Computed values

With r²SCAN with HSE06's shift, we obtain for Ta-La-Sc-O glass (cation ratio Ta:La:Sc = 70:15:15) (remark: a learned potential made the glass) a theoretical Tauc gap of 4.84 eV and a refractive index at a wavelength of 633 nm of 2.076.

With r²SCAN with HSE06's shift, we obtain for Sn-Ga-Zn-O glass (cation ratio Sn:Ga:Zn = 75:13:12) (remark: a learned potential made the glass) a theoretical Tauc gap of 2.18 eV and a refractive index at a wavelength of 633 nm of 2.073.

Calculations on amorphous Ti50Zr36Si14 oxide with r²SCAN+rVV10 (remark: a learned potential made the glass) yield a dens. of 4.275 g/cm^3, an E-modulus of 118 GPa, an average cation coordination number of 5.68, a mean bond length of 1.988 Å and a per-atom formation energy of -3.37 eV/atom.

With r²SCAN+rVV10, we obtain for amorphous Ta60Hf22La18 oxide (remark: a learned potential made the glass) a dens. of 7.872 g/cm^3, an E-modulus of 97.7 GPa, an average cation coordination number of 6.20, a mean bond length of 2.121 Å and a per-atom formation energy of -3.32 eV/atom.

With r²SCAN+rVV10, we obtain for amorphous Ge20Te74Se6 (remark: a learned potential made the glass) a dens. of 5.320 g/cm^3, an E-modulus of 17.9 GPa, an average coordination number Z of 2.52, a mean bond length of 2.686 Å and a per-atom formation energy of 0.0562 eV/atom.

Calculations on Si0.521N0.479:H glass (29 at.% H, 2.327 g/cm3) with r²SCAN+rVV10 (remark: a learned potential made the glass) yield an E-modulus of 107 GPa, a mean bond length of 1.783 Å, a per-atom formation energy of -0.619 eV/atom and a pressure (−Tr(σ)/3) of 1.6 GPa.

Calculations on non-crystalline iron-tungsten-boron (73 at.% Fe, 8 at.% W and 19 at.% B) with r²SCAN (remark: a learned potential made the glass) yield a dens. of 8.696 g/cm^3, an average coordination number Z of 12.2, a mean bond length of 2.505 Å and a per-atom formation energy of 0.0876 eV/atom.

Calculations on Ti-La-O glass (cation ratio Ti:La = 74:26) with r²SCAN (remark: a learned potential made the glass) yield a low-frequency dielectric constant of 26.2.

With r²SCAN+rVV10, we obtain for Pb-Nb-Zr-Bi-O glass (cation ratio Pb:Nb:Zr:Bi = 45:27:20:8) (remark: a learned potential made the glass) a dens. of 6.623 g/cm^3, an E-modulus of 50.4 GPa, an average cation coordination number of 5.42, a mean bond length of 2.237 Å and a per-atom formation energy of -2.39 eV/atom.

Calculations on Ti-Nb-Si-O glass (cation ratio Ti:Nb:Si = 51:32:17) with r²SCAN with HSE06's shift (remark: a learned potential made the glass) yield a theoretical Tauc gap of 4.18 eV and a refractive index at a wavelength of 633 nm of 2.162.

With r²SCAN+rVV10, we obtain for amorphous Al57Y33Zr10 oxide (remark: a learned potential made the glass) a dens. of 4.137 g/cm^3, an E-modulus of 123 GPa, an average cation coordination number of 5.26, a mean bond length of 2.041 Å and a per-atom formation energy of -3.49 eV/atom.

With r²SCAN, we obtain for amorphous Sn40In30Al15Mg15 oxide (remark: a learned potential made the glass) a low-frequency dielectric constant of 14.1.

With r²SCAN, we obtain for amorphous Al70Sr30 oxide (remark: a learned potential made the glass) a low-frequency dielectric constant of 9.66.

Calculations on Al-Si-Mg-O glass (cation ratio Al:Si:Mg = 37:37:26) with r²SCAN (remark: a learned potential made the glass) yield a low-frequency dielectric constant of 7.20.

With r²SCAN+rVV10, we obtain for Hf-La-Al-O glass (cation ratio Hf:La:Al = 62:28:10) (remark: a learned potential made the glass) a dens. of 8.040 g/cm^3, an E-modulus of 123 GPa, an average cation coordination number of 6.39, a mean bond length of 2.211 Å and a per-atom formation energy of -3.71 eV/atom.

Calculations on Nb-Si-Ti-O glass (cation ratio Nb:Si:Ti = 40:32:28) with r²SCAN+rVV10 (remark: a learned potential made the glass) yield a dens. of 3.492 g/cm^3, an E-modulus of 77.0 GPa, an average cation coordination number of 4.96, a mean bond length of 1.849 Å and a per-atom formation energy of -2.98 eV/atom.